DFT results

Within rev-vdW-DF2//r2SCAN+rVV10, the reaction C7H5O2* + H* → PhCOOH at a full inhibitor layer of benzoic acid (bound by PhCOOH + OH* → C7H5O2* + H2O; 3.4 per nm²) on amorphous SiO2 with 4.1 OH/nm² (1.45 nm² supercell) (remark: r2SCAN+rVV10 missed its lab check on layers' densities and losses; one patch of a glass that a learned potential made; the slab has a lower form) is found to have a reaction energy to the adsorbed products of 0.73 eV, an overall reaction energy to the desorbed, non-interacting products of 1.52 eV and an E_des of the gaseous product of 0.79 eV.
Within rev-vdW-DF2//r2SCAN+rVV10, the reaction LaCp3 → C15H14La* + H* (by C-H scission; LaCp3 = tris(cyclopentadienyl)lanthanum) at a full inhibitor layer of butanethiol (bound by BuSH → C4H9S* + ½ H2; 6.1 per nm²) on clean (110) surface of tungsten (1.48 nm² supercell) (remark: not checked against measurements; from a constrained structure, not a true saddle; the inhibitors move aside, over an unknown barrier) is found to have an apparent barrier (transition state vs. separated reactants) of 7.12 eV, an activation energy from the adsorbed state of 7.66 eV and an inhibitor-induced shift in transition-state energy (inhibited minus uninhibited surface, each at its best site) of 10.08 eV.